First-principles data

1. C_i at the asymmetric 86° GB (8 $\bar{9}$ 1 5)/(4 $\bar{3}$ $\bar{1}$ $\bar{1}$5), hcp Ru, position 44 in the MLIP stability order of 84 sites (most stable = 1), coverage of 0.97 solute atoms per nm²: PBEsol + Landauer transport (remark: the same calculation in r2SCAN missed its lab check on pure metals' clean boundaries) solute-induced increase in specific grain boundary resistance 0.027 fΩ m², resistance-area product 0.842 fΩ m², mean electron reflectance with the (8 $\bar{9}$ 1 5) grain as the incident side 55.0 %, mean electron reflectance with the (4 $\bar{3}$ $\bar{1}$ $\bar{1}$5) grain as the incident side 60.8 %, Landauer–Büttiker conductance per unit area 0.6872 ×10¹⁵ S/m²
2. bcc Mo Σ17 (1 $\bar{5}$ 5)/($\bar{7}$ $\bar{1}$ 1) asymmetric grain boundary (61.9°) with interstitial O, position 26 in the MLIP stability order of 60 sites (most stable = 1), coverage of 0.71 solute atoms per nm²: r2SCAN + Landauer transport (remark: this method missed its lab check on pure metals' clean boundaries) solute-induced increase in specific grain boundary resistance 0.073 fΩ m², resistance-area product 1.03 fΩ m², mean electron reflectance with the (1 $\bar{5}$ 5) grain as the incident side 54.0 %, mean electron reflectance with the ($\bar{7}$ $\bar{1}$ 1) grain as the incident side 56.5 %, Landauer–Büttiker conductance per unit area 0.5385 ×10¹⁵ S/m²
3. CsCl-type NiAl Σ3 (111)[1$\bar{1}$0] symmetric tilt boundary with Cu replacing Ni, solute coverage of 7.04 nm⁻²: r2SCAN + Landauer transport (remark: this method missed its lab check on pure metals' clean boundaries; may not be converged) solute-induced increase in specific grain boundary resistance 0.091 fΩ m², resistance-area product 0.790 fΩ m², mean electron reflectance 46.0 %, Landauer–Büttiker conductance per unit area 0.5824 ×10¹⁵ S/m²
4. Mn substituting for Al at the (101)[010] symmetric tilt grain boundary in θ-CuAl$_2$, solute coverage of 1.08 nm⁻²: PBEsol + Landauer transport (remark: the same calculation in r2SCAN missed its lab check on pure metals' clean boundaries; a lower structure of the clean boundary exists; what a magnetic solute adds depends strongly on the functional; may not be converged) solute-induced increase in specific grain boundary resistance 0.059 fΩ m², resistance-area product 0.697 fΩ m², mean electron reflectance 41.3 %, Landauer–Büttiker conductance per unit area 0.5932 ×10¹⁵ S/m²
5. interstitial N at the (131) twin boundary of C54-TiSi$_2$, 1.37 solute atoms per square nanometre, a-axis shortest, c-axis longest: LAK + Landauer transport (remark: the same calculation in r2SCAN missed its lab check on pure metals' clean boundaries; may not be converged) solute-induced increase in specific grain boundary resistance -0.090 fΩ m², resistance-area product 1.81 fΩ m², mean electron reflectance 53.2 %, Landauer–Büttiker conductance per unit area 0.2935 ×10¹⁵ S/m²
6. Mn at the Σ11 (113)[1-10] symmetric tilt grain boundary in fcc Rh, substituting for Rh, 1.19 solute atoms per nm²: PBEsol + Landauer transport (remark: the same calculation in r2SCAN missed its lab check on pure metals' clean boundaries; what a magnetic solute adds depends strongly on the functional; may not be converged) solute-induced increase in specific grain boundary resistance 0.028 fΩ m², resistance-area product 0.229 fΩ m², mean electron reflectance 35.0 %, Landauer–Büttiker conductance per unit area 1.526 ×10¹⁵ S/m²
7. O impurity at an interstitial site in the Σ75 asymmetric GB of fcc Cu, θ = 52.2°, (3 $\bar{4}$ 0)/(2 $\bar{1}$1 10), position 50 in the MLIP stability order of 96 sites (most stable = 1), coverage of 1.04 solute atoms per nm²: PBEsol + Landauer transport (remark: the same calculation in r2SCAN missed its lab check on pure metals' clean boundaries) solute-induced increase in specific grain boundary resistance 0.12 fΩ m², resistance-area product 0.315 fΩ m², mean electron reflectance 26.9 %, Landauer–Büttiker conductance per unit area 0.8542 ×10¹⁵ S/m²
8. Cu replacing Si at a (110) twin boundary in NiSi (MnP-type), solute coverage of 2.94 nm⁻²: r2SCAN + Landauer transport (remark: this method missed its lab check on pure metals' clean boundaries; may not be converged) solute-induced increase in specific grain boundary resistance 0.36 fΩ m², resistance-area product 1.53 fΩ m², mean electron reflectance 48.1 %, Landauer–Büttiker conductance per unit area 0.3141 ×10¹⁵ S/m²
9. Cl substituting for Al at the Σ7 (321)[-111] symmetric tilt grain boundary in CsCl-type RuAl, 1.0 solute atoms per nm²: LAK + Landauer transport (remark: the same calculation in r2SCAN missed its lab check on pure metals' clean boundaries; may not be converged) solute-induced increase in specific grain boundary resistance 0.15 fΩ m², resistance-area product 1.33 fΩ m², mean electron reflectance 64.5 %, Landauer–Büttiker conductance per unit area 0.4840 ×10¹⁵ S/m²
10. C at the Σ9 (221)[1$\bar{1}$0] symmetric tilt grain boundary in fcc Ir, interstitially segregated, 2.25 solute atoms per square nanometre: PBEsol + SOC + Landauer transport (remark: the same calculation in r2SCAN missed its lab check on pure metals' clean boundaries; may not be converged) solute-induced increase in specific grain boundary resistance 0.058 fΩ m², resistance-area product 0.730 fΩ m², mean electron reflectance 57.7 %, Landauer–Büttiker conductance per unit area 0.7911 ×10¹⁵ S/m²
11. L12 Al$_3$Sc Σ5 (310)[001] STGB containing Cl substituted for Sc, solute coverage of 0.95 nm⁻²: LAK + Landauer transport (remark: the same calculation in r2SCAN missed its lab check on pure metals' clean boundaries; may not be converged) solute-induced increase in specific grain boundary resistance 0.26 fΩ m², resistance-area product 2.07 fΩ m², mean electron reflectance 54.5 %, Landauer–Büttiker conductance per unit area 0.2631 ×10¹⁵ S/m²
12. magnesium at the symmetric [1$\bar{1}$0] tilt boundary Σ3 (112) of fcc aluminum, occupying Al lattice sites, 5.12 solutes per nm²: PBEsol + Landauer transport (remark: the same calculation in r2SCAN missed its lab check on pure metals' clean boundaries; the solute changed the boundary's structure; may not be converged) solute-induced increase in specific grain boundary resistance 0.025 fΩ m², resistance-area product 0.321 fΩ m², mean electron reflectance 32.4 %, Landauer–Büttiker conductance per unit area 1.011 ×10¹⁵ S/m²
13. Cl at the asymmetric 61.9° grain boundary (1 -5 5)/(-7 -1 1) (Σ17) in fluorite CoSi2, energetically lowest configuration sampled, 3.96 solute atoms per square nanometre: PBEsol + Landauer transport (remark: the same calculation in r2SCAN missed its lab check on pure metals' clean boundaries; the solute changed the boundary's structure; a lower structure may exist; may not be converged) solute-induced increase in specific grain boundary resistance -0.42 fΩ m², resistance-area product 2.44 fΩ m², mean electron reflectance with the (1 $\bar{5}$ 5) grain as the incident side 66.3 %, mean electron reflectance with the ($\bar{7}$ $\bar{1}$ 1) grain as the incident side 66.1 %, Landauer–Büttiker conductance per unit area 0.2716 ×10¹⁵ S/m²
14. Rh replacing Al at an asymmetric grain boundary of CsCl-type RhAl (Σ = 75, boundary planes (3 $\bar{4}$ 0) and (2 $\bar{1}$1 10), misorientation angle 52.2°), lowest-energy of the configurations sampled, 3.01 antisite atoms nm⁻²: r2SCAN + Landauer transport (remark: this method missed its lab check on pure metals' clean boundaries; includes any change in the boundary's own structure) solute-induced increase in specific grain boundary resistance -0.45 fΩ m²
15. O interstitial at the asymmetric Σ27 (1 $\bar{4}$ 1)/($\bar{1}$1 $\bar{4}$ 5) grain boundary in bcc W (θ = 35.4°), position 12 in the MLIP stability order of 88 sites (most stable = 1), coverage of 0.78 solute atoms per nm²: PBEsol + Landauer transport (remark: the same calculation in r2SCAN missed its lab check on pure metals' clean boundaries) solute-induced increase in specific grain boundary resistance -0.019 fΩ m², resistance-area product 1.35 fΩ m², mean electron reflectance with the (1 $\bar{4}$ 1) grain as the incident side 56.2 %, mean electron reflectance with the ($\bar{1}$1 $\bar{4}$ 5) grain as the incident side 55.4 %, Landauer–Büttiker conductance per unit area 0.4147 ×10¹⁵ S/m²